* EuC₂ (europium carbide) (I4/mmm), (100) surface, t_film = 3.8 Å: DFT-PBEsol specific surface energy 0.96 J m-2
* ordered Sr₀.₅Ca₀.₅AuSn (112̄0) surface (P3̄m1), t_film = 7.2 Å: DFT-HSE06 (remark: doubtful: it includes the strain energy of another functional's geometry) specific surface energy 0.89 J m-2
* ordered Ga₀.₈₇₅Al₀.₁₂₅As (Cmm2), silicon on the arsenic site (Si_As) (site 1 of 4), 1 of 16 replaced: DFT (LDA) (remark: doubtful: it includes the strain energy of another functional's geometry) energy of substitution 1.21 eV
* TiMnO₄ (titanium manganese oxide) (P2/c), neutral missing titanium atom (v_Ti), 24-atom supercell, elemental reference states: DFT (LDA) (remark: not the ground state; doubtful: it includes the strain energy of another functional's geometry) ΔEf 11.84 eV
* SrMoF₆ (strontium molybdenum fluoride) (I4/m), (110) surface, t_film = 13.0 Å: DFT-r2SCAN magnetic moment per atom 0.25 μ_B/atom
* ZrNbTe₄ (zirconium niobium telluride) (P3̄m1), tantalum on the niobium site (Ta_Nb), 1 of 4 replaced: r2SCAN+rVV10 energy of substitution 0.35 eV
* Ti₃VFe₄ intermetallic (P4/mmm), molybdenum on the iron site (Mo_Fe) (8-fold site), 1 of 16 replaced: PBEsol+DMFT largest persistent d-electron local moment in the paramagnet 0.511 Bohr magnetons, max. d-shell μ_inst 1.904 Bohr magnetons
* ordered Mg₂.₅Zn₀.₅Ga (P6₃/mmc), indium on the zinc site (In_Zn), 1 of 6 replaced: DFT-PBEsol energy of substitution 0.34 eV
* Zn2Si2As3P (C2): PET-OMAD-S (machine-learned potential) ΘD (elastic) 384.1 K
* Mg₃CdZn₃O₇ (magnesium cadmium zinc oxide) (R3m), neutral missing zinc atom (v_Zn) (site 3 of 3), calculated in a cell of 42 atoms: DSH calculated largest spacing between adjacent energy levels near the Fermi level 0.786 eV, net spin magnetization integrated over the cell 2 Bohr magnetons, largest on-site spin moment 0.691 Bohr magnetons
* In2GaSb3 (Imm2), (010) surface, 13.5 Å film: DFT-PBEsol specific surface energy 0.47 J m-2
* Ru₄YAs₁₀P₂ (P1): SevenNet-l3i5 (machine-learned potential) formation enthalpy -0.49 eV/atom
* ordered Hf₀.₅Ti₀.₅Te₂ (P2/m), nanosheet, 1L: DFT-r2SCAN (remark: doubtful) density of electronic states g(E) within roughly 0.2 eV on either side of the Fermi level 0.279 states/eV per atom
* PdNiSn₄ intermetallic (P4/mmm): MACE-MPA-0 (machine-learned potential) lowest Γ-point phonon frequency excluding acoustic modes (imaginary reported as negative) 60.11 cm^-1
* Cs₂Au₂SnS₄ (cesium gold tin sulfide) (C2/c), gallium on the tin site (Ga_Sn), 1 of 4 replaced: DFT-HSE06 cell parameter a 6.183 Å, b 25.88 Å, unit-cell parameter c 7.965 Å, ⟨d⟩ from the doped site to its 4 NNs 2.296 Å, atomic volume change ΔΩ/Ω0 0.053 %
* rock salt SnTe: DFT-PBEsol cell parameter a 6.292 Å [experimental value: a = 6.298 Å (cubic)]
* Ga2Ti2O7 (P21/c), (010) surface, 9.8 Å film: r2SCAN+D3(BJ)-ATM electron affinity 4.45 eV
* MgIn₂Bi intermetallic (P4/mmm), thallium on the indium site (Tl_In), 1 of 16 replaced: TM (remark: doubtful: it includes the strain energy of another functional's geometry) energy of substitution 0.04 eV
* Ba₃Sr₃AgZn₂ intermetallic (P31m), mercury on the zinc site (Hg_Zn), 1 of 6 replaced: DFT-PBEsol cell parameter a 8.666 Å, unit-cell parameter c 5.242 Å, ⟨d⟩ from the doped site to its 9 NNs 3.577 Å, atomic volume change ΔΩ/Ω0 0.396 %
* Ag₅Cu₄ intermetallic (I4/mmm), nickel on the copper site (Ni_Cu) (8-fold site), 12.5% Ni doping: mBEEF density of electronic states g(E) within roughly 0.4 eV on either side of the Fermi level 0.324 states/eV per atom
* ZrW2O8 (C2/m): DFT-PBEsol formation enthalpy -2.51 eV/atom
* CoNiB (cobalt nickel boride) (Fdd2), (010) surface, t_film = 4.6 Å: DFT-r2SCAN (remark: doubtful) vacuum work function 5.24 eV
* TaMo2C (P63/mmc), (11-20) surface, 6.0 Å film: HSE03 (remark: doubtful: it includes the strain energy of another functional's geometry) specific surface energy 2.98 J m-2
* TaWMo₂N₄ (tantalum tungsten molybdenum nitride) (P3̄m1), bismuth on the molybdenum site (Bi_Mo), 1 of 8 replaced: DFT-HSE06 energy of substitution 6.40 eV